1. YPdZn in Cmcm, #63: WC DOS near EF (about ±0.2 eV) 0.568 states/eV per atom
2. HfZrInGa in P4mm, #99: optB88-vdW DOS near EF (about ±0.2 eV) 0.682 states/eV per atom, average Fermi velocity 4.200 10⁵ m/s
3. Ni₅Al in Cmmm, #65, -4.5% uniaxial strain along [001]: AM05 DOS near EF (about ±0.2 eV) 1.180 states/eV per atom, degree of spin polarisation around EF -41.82 %, maximum site-projected spin moment 0.285 μ_B
4. HfCo3 in Pm-3m, on the lattice of HfIr3: r2SCAN+SOC DOS near EF (about ±0.2 eV) 0.721 states/eV per atom, maximum site-projected spin moment 1.331 μ_B, maximum absolute m_orb over all atomic sites 0.069 μ_B
5. La2Zn2Al4SiGe in Amm2: HISS DOS near EF (about ±0.2 eV) 0.423 states/eV per atom
6. La₂Au₃Ga in Pmm2, #25: r2SCAN meta-GGA DOS near EF (about ±0.2 eV) 0.598 states/eV per atom
7. HfTaNb in Imma, #74, on the lattice of HfTaW: HSE06 hybrid DFT DOS near EF (about ±0.2 eV) 1.448 states/eV per atom
8. CuMgAs in P6₃mc, #186: DFT-LDA DOS near EF (about ±0.2 eV) 0.092 states/eV per atom
9. AuMg₄ in I4/mmm, #139: r2SCAN meta-GGA DOS near EF (about ±0.2 eV) 0.320 states/eV per atom
10. BaZn₂Sn₃ in P6/mmm, #191: r2SCAN+SOC (remark: doubtful) DOS near EF (about ±0.2 eV) 0.338 states/eV per atom
11. BaCuSn₂ in R-3m, #166: r2SCAN meta-GGA DOS near EF (about ±0.2 eV) 0.309 states/eV per atom, average Fermi velocity 7.019 10⁵ m/s, intraband plasma frequency ωp (isotropic average) 3.923 eV, ωp (basal plane) 4.218 eV, Drude plasma energy ħω_p along the c axis 3.253 eV, direction-averaged ρλ 24.54 10⁻¹⁶ Ω m²
12. SrCu₄P₂ in R-3m, #166: DFT-LDA DOS near EF (about ±0.2 eV) 0.233 states/eV per atom